Simulation summary

| Crystal | Space group | System | Functional | Result |
|---|---|---|---|---|
| Ni2GaGe3 | #115 | - | r2SCAN | volume 15 Å³/atom |
| Li3SrP2 | #12 | - | r2SCAN | energy of formation -1.0 eV/atom |
| HgCd4S5 | R3m | Na on Cd's site | the study of a defect (r²SCAN, against HSE06's band edges) | defect's formation energy in mid-gap, under the growth that favours it 0.71 eV |
| Cs4MnF6 | #167 | gap: HSE06, wavelength: 589, thickness: 500 | r²SCAN+U with independent particles and HSE06's gap, at long wavelengths | long-wave refractive index by independent particles 1.53; long-wave birefringence by independent particles 0.000 |